With r2SCAN on HSE06 geometries, we obtain for a lanthanum atom occupying a hafnium lattice site next to a zirconium atom occupying a hafnium lattice site (LaHf–ZrHf) in monoclinic HfO2 (P2_1/c, monoclinic) (charge +1, spin 1, about C1 symmetry, nucleus: O with 1 Zr at 2.09 Å, 2 Hf at 2.11 to 2.25 Å and 1 O at 2.29 Å, 2.29 Å from the atom with the most spin) a quadrupole coupling eQVzz/h of ¹⁷O of -6.47 MHz and a net spin on the atom (in its Voronoi cell) of 0.408 electrons. With PBEsol on HSE06 geometries, we obtain for a hafnium atom occupying an aluminum lattice site next to a hafnium atom occupying an aluminum lattice site (HfAl–HfAl) in alpha-Al2O3 (R-3c, rhombohedral) (charge 0, spin 1, about Ci symmetry, nucleus: O with 3 Al at 1.83 to 1.98 Å and 1 Hf at 2.08 Å, 2.08 Å from the atom with the most spin, mean of 2 alike) (remark: the ground state is unsure; the sign means little, as η is near 1) a quadrupole coupling eQVzz/h of ¹⁷O of -1.92 MHz.